First-principles data

orthorhombic Pd<sub>7</sub>PtW (Imm2) was studied in mBEEF (remark: doubtful: it includes the strain energy of another functional's geometry), where its E<sub>form</sub> equals -0.14 eV/atom. orthorhombic CrO<sub>4</sub>Pd (Cmmm) was studied in AM05 (remark: doubtful: it includes the strain energy of another functional's geometry), where its E<sub>form</sub> equals -1.15 eV/atom. a tetragonal AlFeLa<sub>2</sub>O<sub>6</sub>(100) slab (I4/m) (film 8.1 angstroms in thickness) was studied in r2SCAN (remark: not the ground state), where its surface energy equals 1.20 J m-2. Within SevenNet-0 (machine-learned potential), ULa2O6 (P-3m1) is found to have an E<sub>form</sub> of -3.40 eV/atom. Al replacing In (Al<sub>In</sub>) in tetragonal Ba<sub>4</sub>In<sub>2</sub>Zn (I4/mmm) (1 of 8 replaced) was studied in HSE06, where its DOS within ~0.4 eV of E<sub>F</sub> equals 0.798 states/eV per atom. Within SevenNet-l3i5 (machine-learned potential), monoclinic CdS<sub>5</sub>Sn<sub>5</sub>Te (Cm) is found to have a bulk modulus B of 30 GPa. Within HSE06+D3(BJ), 4Hc-tantalum diselenide is found to have a DOS within ~0.4 eV of E<sub>F</sub> of 0.548 states/eV per atom. A neutral Hf-on-Ba antisite defect (Hf<sub>Ba</sub>) in rhombohedral As<sub>2</sub>BaHf (R-3m) (28-atom cell, μ<sub>i</sub> = μ<sub>i</sub>(pure element)) was studied in WC (remark: doubtful: it includes the strain energy of another functional's geometry), where its formation energy E<sub>f</sub> equals 2.43 eV. Within SevenNet-l3i5 (machine-learned potential), an orthorhombic As<sub>2</sub>CdSr<sub>2</sub>(100) slab (Cmc2<sub>1</sub>) (film 6.6 angstroms in thickness) is found to have a surface energy of 0.72 J m-2. tetragonal InN<sub>3</sub>Sc<sub>2</sub> (I4/mmm) was studied in LDA (remark: doubtful), where its electron band mass equals 0.27 mₑ. Within SevenNet-l3i5 (machine-learned potential), tetragonal AgAl<sub>4</sub>Ni<sub>3</sub> (P4/mmm) is found to have a second-order elastic constant C<sub>44</sub> of 21.45 GPa, a ν<sub>H</sub> of 0.406, an isotropic aggregate V<sub>P</sub> of 5.458 km s⁻¹, a polycrystalline transverse sound velocity of 2.168 km s⁻¹ and an elastic-constant Debye temperature T<sub>D</sub> of 308.9 K. Neutral H at an interstitial site (H<sub>i</sub>) in hexagonal Mo<sub>3</sub>Se<sub>8</sub>Ti (P-6m2) (simulation box of 36 atoms) was studied in r²SCAN+D3(BJ), where its DOS within ~0.4 eV of E<sub>F</sub> equals 0.206 states/eV per atom. Within sX-LDA, Ge replacing Mo (Ge<sub>Mo</sub>) (site 2 of 2) in monoclinic Mo<sub>2</sub>O<sub>9</sub>Zn<sub>3</sub> (P2<sub>1</sub>/m) (1 of 4 replaced) is found to have a computed widest band gap in the vicinity of the Fermi level of 2.038 eV, a computed ε(lowest unoccupied) − ε(highest occupied) of 0.583 eV, a total spin magnetic moment of the cell of 2 Bohr magnetons and a largest local magnetic moment (spin contribution) of 0.829 Bohr magnetons. an orthorhombic barium metaniobate(100) slab (Pbam) (film 9.1 angstroms in thickness) was studied in r2SCAN, where its E<sub>vac</sub> − E<sub>CBM</sub> equals 3.40 eV. Within r2SCAN, orthorhombic AgAuK<sub>2</sub>O<sub>4</sub> (Amm2) (remark: doubtful) is found to have a hole effective mass m<sub>h</sub>* harmonically averaged over directions of 2.607 mₑ. A neutral S vacancy in chalcopyrite CuTlS2 (I-42d) (32-atom cell, from the pure elements) was studied in vdW-DF2, where its formation energy E<sub>f</sub> equals 0.25 eV.